First-principles data

HSE06 gives a complex of Mn at the Ga position and In at the Ga position (MnGa–InGa) in wurtzite gallium mononitride in P63mc, hexagonal (charge 0, spin 2, about Cs symmetry, nucleus: Ga with 4 N at 1.94 to 1.95 Å, 3.15 Å from the atom with the most spin, mean of 2 alike) a ⁶⁹Ga nuclear quadrupole coupling eQV_zz/h of -2.28 MHz, an electric field gradient asymmetry parameter of 0.66, a spin density integrated over the atom's Voronoi cell of 0.009 electrons, a spin-up minus spin-down s occupation in the atom's PAW sphere of 0.003 electrons, a spin-up minus spin-down p occupation in the atom's PAW sphere of 0.004 electrons and a Nd↑ − Nd↓ in the atom's PAW sphere of 0.002 electrons.